PET-OMat-S (machine-learned potential) run on NiPtLi12 (space group P2/m, no. 10) finished: E_form = -0.1 eV per atom
DFT (r2SCAN) run on Zr3AlC2 MAX phase (space group P6_3/mmc, no. 194), Al-site Hg, site fraction 1/6 finished: energy of substitution = 0.3 eV
WC run on GeSi5 (space group P-6m2), neutral Si-on-Ge antisite, 48-atom cell, Si-rich (remark: doubtful: it includes the strain energy of another functional's geometry) finished: defect formation enthalpy ΔHf = 0.1 eV
hybrid DFT (HSE06) run on KTlCu2Cl4 (space group I222, no. 23), (010) facet, slab thickness = 14.7 Å finished: calculated minimum direct energy gap = 4.147 eV
hybrid DFT (HSE06) run on SrAgCrTe3 (space group P2_1/m, no. 11) finished: net magnetic moment μ = 0.5 μB per atom
DFT (r2SCAN) run on K2TlVSe4 (space group I-42m, no. 121), (001) facet, slab thickness = 15.3 Å finished: ionization energy = 5.6 eV
DFT-PBEsol run on Sc2As (space group P-62m) finished: cell volume per atom = 19 Å^3/atom
PET-OMAD-S (machine-learned potential) run on GaAlSTeSe (space group P1, no. 1) finished: E_form = -0.6 eV per atom
RS-DDH run on chalcopyrite CuAlSe2 (space group I-42d), Ni substituting for Cu, 1 in 16 finished: calculated widest gap in the density of states around EF = 2.119 eV, calculated gap between the highest occupied and lowest unoccupied levels = 2.119 eV, total spin magnetic moment of the cell = 1 Bohr magnetons, maximum site-projected spin moment = 0.929 Bohr magnetons; vs experiment: undoped CuAlSe2 (chalcopyrite, I-42d): band gap = 2.65 eV (110 K, direct)
DFT-PBEsol run on V3Cu (space group Cmmm, no. 65), (010) facet, slab thickness = 9.7 Å finished: calculated band-gap energy = 0.0 eV
rVV10 run on PdNb2Te5Se (space group Cm) finished: cell volume per atom = 28 Å^3/atom
DFT (r2SCAN) run on α-tin (space group Fd-3m, no. 227), substitutional Cu impurity, site fraction 1/32 finished: N(E) within ~0.4 eV of EF = 0.269 states/eV per atom